DFT results

Within DFT (PBEsol), Fe2PtNi in Pmmm is found to have a ΔHf of -0.12 eV atom⁻¹.
TiVC2 in R-3m was studied in r2SCAN meta-GGA, where its ΔHf equals -0.83 eV atom⁻¹.
CrVO4-type indium vanadate was studied in DFT (PBE) (remark: doubtful: it includes the strain energy of another functional's geometry), where its ΔHf equals -2.02 eV atom⁻¹.
When Sc2O3 (Ia-3) is measured, the formation enthalpy is -1906.7 kJ/mol, or -3.9523 eV/atom (298 K). scandium oxide (Sc2O3) in P-421c was studied in DFT (PBEsol), where its ΔHf equals -3.45 eV atom⁻¹.
Within revPBE, Fe3Co2Mn in Cmmm (remark: doubtful: it includes the strain energy of another functional's geometry) is found to have a ΔHf of 0.00 eV atom⁻¹.
PtNiGe3 in P3m1 was studied in PET-OMat-S (machine-learned potential), where its ΔHf equals -0.15 eV atom⁻¹.
In the lab, TiAl (P4/mmm) shows a formation enthalpy of -73 kJ/mol, or -0.3783 eV/atom (from fcc Al and alpha-Ti). TiAl in P-6m2 was studied in AM05, where its ΔHf equals -0.25 eV atom⁻¹.
Sc2Ge2Se5 in P-3m1 was studied in SevenNet-l3i5 (machine-learned potential) (remark: doubtful: it includes the strain energy of another functional's geometry), where its ΔHf equals -0.98 eV atom⁻¹.
A 2D slab of Mo3S5Se was studied in TPSS (remark: doubtful: it includes the strain energy of another functional's geometry), where its ΔHf equals -0.84 eV atom⁻¹.
Within r2SCAN meta-GGA, SnTaS4 in P3m1 (remark: doubtful: it includes the strain energy of another functional's geometry) is found to have a ΔHf of -0.80 eV atom⁻¹.
Within PET-OMAD-S (machine-learned potential), TaNb5C6 in P-6m2 is found to have a ΔHf of -0.25 eV atom⁻¹.
Within DFT (PBE), FeZnO2 in C2/m (remark: not the ground state; doubtful: it includes the strain energy of another functional's geometry) is found to have a ΔHf of -1.00 eV atom⁻¹.
Within DFT (PBEsol), IrRu2NiAl4 in Pmm2 is found to have a ΔHf of -0.77 eV atom⁻¹.
Al8Se7S in P3m1 was studied in PBE+D3(BJ), where its ΔHf equals -0.68 eV atom⁻¹.
Within PET-OMat-S (machine-learned potential), ordered Mg0.5Cd0.5S in P4/mmm is found to have a ΔHf of -0.95 eV atom⁻¹.
Within DFT-LDA, Ta2NbC3 in P-3m1 is found to have a ΔHf of -0.66 eV atom⁻¹.
ordered In0.8Ga0.2Sb in R3m was studied in DFT (PBE), where its ΔHf equals -0.12 eV atom⁻¹.
MoWSSe3 in P3m1 was studied in PBE+D3(BJ), where its ΔHf equals -0.71 eV atom⁻¹.
Within SevenNet-l3i5 (machine-learned potential), ordered GeS0.5Se0.5 in Amm2 (remark: doubtful: it includes the strain energy of another functional's geometry) is found to have a ΔHf of -0.19 eV atom⁻¹.
Within PET-MAD-S 1.6 (machine-learned potential), Al3PAsSb in P3m1 is found to have a ΔHf of -0.48 eV atom⁻¹.
Within DFT-LDA, IrNiCu in P3m1 (remark: doubtful: it includes the strain energy of another functional's geometry) is found to have a ΔHf of 0.14 eV atom⁻¹.
Within DFT (PBEsol), ordered Mg0.5Cd0.5Se in I-42d is found to have a ΔHf of -0.89 eV atom⁻¹.
SnPb3C2Ge2 in P3m1 was studied in DFT-LDA, where its ΔHf equals 0.90 eV atom⁻¹.
Measurements on CoSi (P213) find a formation enthalpy of -100 kJ/mol (298 K). Within SevenNet-l3i5 (machine-learned potential), CoSi in P63/mmc is found to have a ΔHf of -0.34 eV atom⁻¹.